Calculated properties

| formula | space group | case | method | result |
|---|---|---|---|---|
| ordered Hf<sub>0.25</sub>Zr<sub>0.25</sub>Ti<sub>0.5</sub>Si | Pm, no. 6 | - | DFT (PBE) | unit cell dimension a 5.162 angstrom; b lattice parameter 3.719 angstrom; c 6.780 angstrom; calculated density 6.097 g/cm³; mean nearest-neighbour (NN) spacing 2.544 angstrom; β (conventional cell) 91.07 ° |
| GeSi5 | P3m1 | +1% uniaxial strain along [0001] | DFT (PBE) | unit cell dimension a 3.892 angstrom; c 19.25 angstrom; calculated density 2.801 g/cm³; mean nearest-neighbour (NN) spacing 2.383 angstrom; d<sub>min</sub>(Si–first shell) 2.375 angstrom; distance from silicon to the furthest atom in its first coordination sphere 2.439 angstrom |
| ordered Cd<sub>0.5</sub>Hg<sub>0.5</sub>O | P4/mmm, no. 123 | - | DFT (PBE) | unit cell dimension a 3.433 angstrom; c 4.841 angstrom; calculated density 10.04 g/cm³; mean nearest-neighbour (NN) spacing 2.420 angstrom |
| TaNb7N8 | Fmm2 | -1% uniaxial strain along [001] | DFT (PBEsol) | unit cell dimension a 5.887 angstrom; b lattice parameter 11.45 angstrom; c 10.06 angstrom; calculated density 9.247 g/cm³; mean nearest-neighbour (NN) spacing 2.205 angstrom; d<sub>min</sub>(Nb–first shell) 2.203 angstrom |